First-principles data

1. orthorhombic YCo2In (No. 51), (001) surface plane, 21.2 Å thick: HISS calculated band gap 0.00 eV
2. orthorhombic Ag2ZnF5 (No. 63), (010) surface plane, 10.8 Å thick: DFT-r2SCAN surface energy 0.22 J/m2
3. Ti5ZnGa2 (C2/m), Hg substituting for Zn, 1 in 4: DFT-PBEsol substitution energy 0.01 eV
4. orthorhombic NbPdSi (No. 62), (010) surface plane, 5.6 Å thick: DFT-r2SCAN density of states within about 0.2 eV of the Fermi level 0.699 states/eV per atom
5. tetragonal NbNiSi2 (No. 129), (100) surface plane, 7.1 Å thick: HISS net magnetic moment 0.25 μB/atom
6. TiV (P4/nmm): HISS density of states within about 0.2 eV of the Fermi level 1.001 states/eV per atom, mean Fermi velocity 3.475 10⁵ m/s
7. In4Al3Sb7 (Cm), neutral Al vacancy (site 3 of 3), 42-atom cell, from the pure elements: DFT-HSE06 (remark: doubtful: it includes the strain energy of another functional's geometry) formation energy 3.04 eV
8. tetragonal nickel aluminate (No. 141), In_Al, sublattice concentration 1/8: DFT-r2SCAN (remark: doubtful: the run may have ended in a false, metastable or unconverged electronic or spin state) substitution energy 3.12 eV
9. Cu2SnSeTe2 (Cmc21): SCAN density of states within about 0.4 eV of the Fermi level 0.264 states/eV per atom
10. trigonal PtSnMoS6 (No. 149): DFT (LDA) (remark: doubtful: the gap is so narrow that the bands may be inverted) hole mass (harmonic mean over directions) 0.724 m_e
11. trigonal Ba2Pt3Zn6 (No. 157): DFT (LDA) density of states within about 0.4 eV of the Fermi level 0.379 states/eV per atom
12. monoclinic K2N2F (No. 12), (010) surface plane, 7.6 Å thick: PET-MAD-S 1.6 (machine-learned potential) surface energy 0.36 J/m2
13. TiPdNiSn (F-43m): DFT-PBEsol formation energy -0.53 eV/atom
14. rhombohedral YCd2BiO6 (No. 146), H_i^{0}, relative to the pure elements, supercell of 30 atoms: vdW-DF2 (remark: doubtful: it includes the strain energy of another functional's geometry) formation energy 0.15 eV
15. trigonal CsPbTlCl6 (No. 149): DFT-r2SCAN volume 37.9 Å³/atom
16. hexagonal Ti5Co (No. 194): DFT-HSE06 (remark: doubtful: it includes the strain energy of another functional's geometry) formation energy 0.03 eV/atom
17. monoclinic RhPt2Pd8 (No. 12), (001) surface plane, 17.7 Å thick: DFT-PBEsol surface energy 2.22 J/m2
18. SrMgAg, slab cut parallel to the (100) plane, slab thickness of about 8 Å, indexed in the ordered cell, Ag atoms nearest the surface replaced with Cu: DFT-PBEsol (remark: doubtful) density of states within about 0.2 eV of the Fermi level 0.579 states/eV per atom
19. tetragonal ZnAl3 (No. 123), (110) surface plane, 8.0 Å thick: r²SCAN+D3(BJ)-ATM density of states within about 0.2 eV of the Fermi level 0.413 states/eV per atom
20. orthorhombic NbTe3 (No. 63): PBEsol+DMFT largest lasting moment of a d shell in the paramagnet 0.042 μB, largest instantaneous moment of a d shell 1.737 μB, mass enhancement of the quasiparticles 1.040
21. hexagonal dihafnium sulfide (No. 194), Cd_Hf, sublattice concentration 1/16: DFT-r2SCAN density of states within about 0.4 eV of the Fermi level 0.309 states/eV per atom
22. rhombohedral TiW6 (No. 166): DFT-r2SCAN lattice constant a 4.471 Å, lattice constant c 19.19 Å
23. monoclinic CuI2Br (No. 11): DFT-PBEsol formation energy -0.36 eV/atom
24. NbCoGe (F-43m), Zr substituting for Nb, 1 in 8: DFT-HSE06 (remark: doubtful: it includes the strain energy of another functional's geometry) substitution energy 0.37 eV